{"compound": "K4BaTeBr4", "space_group": "I4/m", "method": "DD-RSH-CAM", "bandgap calculated with the DD-RSH-CAM functional [eV]": 4.56}
{"compound": "Zn9O8(OH)F", "space_group": "P21", "method": "DD-RSH-CAM", "bandgap calculated with the DD-RSH-CAM functional [eV]": 4.19}
{"compound": "GaLiCs2As2", "space_group": "Ibam, orthorhombic", "method": "DD-RSH-CAM", "bandgap calculated with the DD-RSH-CAM functional [eV]": 1.98}
{"compound": "TlIn2Ga2O10As", "space_group": "R-3, rhombohedral", "method": "DD-RSH-CAM", "bandgap calculated with the DD-RSH-CAM functional [eV]": 3.62}
{"compound": "GaOF", "space_group": "Pmmn, orthorhombic", "method": "DD-RSH-CAM", "bandgap calculated with the DD-RSH-CAM functional [eV]": 7.23}
{"compound": "tribarium diarsenate", "space_group": "R-3m, rhombohedral", "method": "DD-RSH-CAM", "bandgap calculated with the DD-RSH-CAM functional [eV]": 8.31}
{"compound": "HgLu2Se2S2", "space_group": "R-3m, rhombohedral", "method": "DD-RSH-CAM", "bandgap calculated with the DD-RSH-CAM functional [eV]": 2.53}
{"compound": "Zn2GaPN4", "space_group": "I-4", "method": "DD-RSH-CAM", "bandgap calculated with the DD-RSH-CAM functional [eV]": 4.52}
{"compound": "GaAc2N3", "space_group": "C2/c, monoclinic", "method": "DD-RSH-CAM", "bandgap calculated with the DD-RSH-CAM functional [eV]": 2.89}
{"compound": "MgCsSiTe3", "space_group": "P-31m, trigonal", "method": "DD-RSH-CAM", "bandgap calculated with the DD-RSH-CAM functional [eV]": 3.00}
{"compound": "Mg11Al2O2(NH)2(CN2)9Cl2", "space_group": "P-3m1, trigonal", "method": "DD-RSH-CAM", "bandgap calculated with the DD-RSH-CAM functional [eV]": 2.30}
{"compound": "Cs4SnF3", "space_group": "I-43m", "method": "DD-RSH-CAM", "bandgap calculated with the DD-RSH-CAM functional [eV]": 3.68}